Sn2Ge11Si3 [Pm], Al substituting for Ge (site 7 of 11), 1 in 22 | r2SCAN+SOC | calculated energy of the lowest unoccupied state relative to the highest occupied state: 0.000 eV
GeSi7 [P2/c, #13], arsenic-on-germanium substitution, 1 in 4 | r2SCAN | substitution energy E_sub: 0.47 eV
O2V(R) | r2SCAN+D3(BJ)-ATM | net magnetic moment μ: 0.33 μ_B/atom
O8P2W [P-3m1, #164], 2D sheet, 1 layer | PBEsol | ionisation energy: 9.66 eV